Calculated properties

Within DFT-PBEsol, the (01-12) face of Sc7As4Te3 (#166) is found to have a surface formation energy of 0.92 J/m^2. Pt2Al3Ge (#62) was studied in r2SCAN, for the best-conducting or the mean polarisation (remark: above a zero of ε1 at 2.84 eV that is too damped to count), where its lowest plasmon energy ħω_p (highest-conductivity or averaged polarization) equals 17.26 eV. Within DFT-r2SCAN, the (121) face of BeGa2O4 (#82) is found to have a surface formation energy of 1.19 J/m^2. Sc3SeS3 (Cc) was studied in DFT-r2SCAN, where its square root of the Fermi-surface average of v_F² equals 4.46 10⁵ m/s, its plasma frequency for light polarized along a equals 3.26 eV, its plasma frequency along the b axis equals 2.66 eV and its ωp,c equals 3.05 eV. LiSm3SiTe3S4 (#173) was studied in DFT-r2SCAN, where its bulk modulus K equals 57 GPa. Within r2SCAN+rVV10, BiGaTe (#166) is found to have a rigidity modulus of 13 GPa and a Young's modulus of 32 GPa. Within DFT-PBEsol, Cs2LiCu5Se6 (P42/nnm) is found to have an E_form of -0.54 eV/atom. Within r2SCAN+rVV10, SbNOF6 (#146) is found to have an E_form of -1.91 eV/atom.